Compound, Symmetry, Case, Theory, Remark, Result
wurtzite AlN, -, "Hf_{Al} center, charge 0, spin 1/2, about Cs symmetry, nucleus: Al with 4 N at 1.90 to 1.92 Å, 2.98 Å from the atom with the most spin, mean of 2 alike", PBEsol on HSE06 geometries, the isotropic part lacks core polarization, ²⁷Al isotropic hyperfine coupling constant 19.7 MHz; axial part b of the aluminum-27 hyperfine interaction (A∥ = A_iso + 2b) 6.82 MHz
diamond-cubic Ge, -, "Nb_{Ge} center, charge state +1, Nb relaxed off-center, resembling an interstitial–vacancy pair", r2SCAN meta-GGA, "rough, as its electronic state depends on the k-points", shortest Nb–Ge distance among the neighbors of Nb and of its initial site 2.53 Å; Nb–Ge stretching force constant for the nearest Ge among the neighbors of Nb and of its initial site 8.1 eV/Å²; Nb–Ge distance for the 2nd to 3rd nearest Ge atoms among the neighbors of Nb and of its initial site 2.62 Å; spring constant for stretching between niobium and each of the 2nd through 3rd closest germanium atoms adjacent to it or to its initial position 5.4 eV/Å²; d(Nb–Ge) for the 4th–5th nearest Ge atoms among those neighbouring Nb or its original site 2.65 Å; stretching constant k(Nb–Ge) for the 4th–5th nearest Ge among atoms neighboring Nb or its starting site 5.2 eV/Å²
the aqueous equilibrium [Pt(C2H7NO)(H2O)2]²⁺ ⇌ [Pt(C2H6NO)(H2O)2]⁺ + H⁺, -, "ligand, in any protonation state: ethanolamine", ωB97M-V/C-PCM//B3LYP-D4 with no outer waters and a literature proton hydration energy, the same calculation in ωB97M-V/SMD missed its lab check, "dissociation constant (pKa, 25 °C) -5.1"
wurtzite GaN, P63mc, "N on Ga's site, charge +3, Cs symmetry, local vibrational mode: the 2nd highest of 6", r2SCAN meta-GGA, -, "ν_harm(¹⁵N) − ν_harm(¹⁴N) for isotopic substitution of the defect N -20.9 1/cm; Δω_harm (¹⁴N → ¹⁵N, one N at 1.31 Å from the defect N) -5.1 1/cm"
"(110) surface of GaP, otherwise clean", -, "reaction H2(g) + CH3* → H* + CH4(g) (exchange with a surface group; the molecule's H atom bonds to the surface group's C atom, and the rest of the molecule stays on the surface) at a surface Ga atom, an adjacent phosphorus terminated by hydrogen, lateral cell area 1.25 nm²", r2SCAN+rVV10, not checked against measurements, "energy of the separated products relative to the separated reactants -0.01 eV; energy of the adsorbed products relative to the separated reactants, prior to desorption -0.25 eV; desorption energy of the gas-phase product 0.23 eV"
restructured bare (001) surface of monoclinic ZrO2 following uptake of 0.9 HF per nm², -, "reaction HF(g) → HF(surface, split or whole), lateral cell area of 1.07 nm²", (RPA+rSE)@PBEsol//r2SCAN+rVV10, not checked against measurements; rSE may overbind here, ΔE_r averaged over coverage from 0 to this value -2.69 eV
Ti2N, P4_2/mnm, Rh hopping between interstitial positions, r2SCAN meta-GGA, -, Rh magnetic moment at the saddle point 0 Bohr magnetons; defect relaxation volume in the saddle-point configuration 14.1 Å³; shortest Rh-Ti interatomic distance at the saddle point 2.15 Å; shortest Rh-N interatomic distance at the saddle point 2.56 Å
(0001)-oriented α-Al2O3 with its surface hydroxylated to 15.3 bridging OH per nm², -, "C atom (bonded to H and 2 C; one of 6 alike) of intact adsorbed Mg(EtCp)2, adsorbed at an areal density of 0.73/nm²", HSE06 ΔSCF on r2SCAN+rVV10 geometries, "its lab check passed, but had no case like this; partly dissociated, with a bond stretched by over 18%", "C 1s core ionization energy (relative to the vacuum level of the surface with no adsorbate, calibrated using one experimental peak) 286.76 eV"
reaction SiH2Cl2* → SiHCl2* + H* on Si-terminated MnP-type RhSi(011) (axes b < a < c) precovered with 10.1 F per nm², -, simulation cell of 1.58 nm² in the surface plane, rev-vdW-DF2, this method missed its lab check on clean surfaces' barriers; the layer has a lower arrangement that the search missed; the surface itself rearranges; counts from the reactant's rearranged layer; may include a further rebuilding of the surface; it binds differently on the clean surface, difference in gas-referenced transition-state energy between the covered and clean surfaces (covered − clean) 0.16 eV
self-trapped holes (a peroxide at charge +2) in amorphous Ga-Zn oxide (Ga:Zn = 2:1), -, average over sites at the VBM, DD-PBE0, "a learned potential made the glass; not checked against measurements, and a related check on crystals missed", (2+/0) level's depth below the conduction band minimum 3.00 eV; (2+/0) level relative to the valence band maximum 1.44 eV
α-quartz GeO2, P3121, "vacancy of O next to interstitial H, charge +1, C1 symmetry, local vibrational mode: the 2nd highest of 4, a bend or wag of H across its bond to O", RPBE at r2SCAN's lattice, -, vibrational frequency in the harmonic approximation 1230 1/cm
gaseous GeCl(NH2), -, name: amidochlorogermanium, G0W0@ωB97X-D3(BJ)//ωB97X-D3(BJ), -, "binding energy of occupied level 1, counted from the highest, with levels of like energy grouped 10.0 eV; binding energy of occupied level 2, counted from the highest, with levels of like energy grouped 10.5 eV; binding energy of occupied level 3, counted from the highest, with levels of like energy grouped 11.5 eV; binding energy of occupied level 4, counted from the highest, with levels of like energy grouped 11.8 eV; binding energy of occupied level 5, counted from the highest, with levels of like energy grouped 13.3 eV; binding energy of occupied level 6, counted from the highest, with levels of like energy grouped 17.2 eV"
amorphous In-Zn mixed oxide with a molar In-to-Zn ratio of 5:1, -, "O atom (bonded to 3 In and 1 Zn; 3.69 Å from the defect) at an O vacancy (charge +2; the missing O was bonded to 4 In; nearest metals In at 2.4 Å, In at 2.4 Å, In at 2.5 Å, In at 2.6 Å and Zn at 3.7 Å)", LAK on r2SCAN geometries, such values missed their lab check; a learned potential made the glass, ¹⁷O C_Q 3.03 MHz
gaseous Fe(C4H6)(CO), -, name: (butadiene)(carbonyl)iron, G0W0@ωB97X-D3(BJ)//ωB97X-D3(BJ), not checked against measurements; spin-contaminated, "binding energy of occupied level 7, counted from the highest, with levels of like energy grouped 9.6 eV; binding energy of occupied level 8, counted from the highest, with levels of like energy grouped 9.7 eV; binding energy of occupied level 9, counted from the highest, with levels of like energy grouped 10.3 eV; binding energy of occupied level 10, counted from the highest, with levels of like energy grouped 11.9 eV; binding energy of occupied level 11, counted from the highest, with levels of like energy grouped 12.1 eV; binding energy of occupied level 12, counted from the highest, with levels of like energy grouped 13.0 eV"
amorphous In-Zn mixed oxide with a molar In-to-Zn ratio of 1:2, -, "O atom (bonded to 2 In and 2 Zn; 3.24 Å from the defect) at an O vacancy holding one H (charge +1; as H on metal; the missing O was bonded to 4 Zn; nearest metals Zn at 1.9 Å, Zn at 1.9 Å, Zn at 2.0 Å, Zn at 2.5 Å and Zn at 3.5 Å)", HSE06 on r2SCAN geometries, "such values missed their lab check; a learned potential made the glass; the sign means little, as η is near 1", ¹⁷O C_Q 1.82 MHz
rutile TiO2, -, "Co_{Ti} center, charge -2, spin 3/2, about D2h symmetry, nucleus: Co with 6 O at 2.05 to 2.08 Å, part of the defect and with the most spin", PBEsol on HSE06 geometries, "transition-metal guests' couplings missed their lab check; the orbital term is left out, and may be large", A_iso(⁵⁹Co) -139 MHz; b(⁵⁹Co) (defined by A_∥ = a + 2b) -25.3 MHz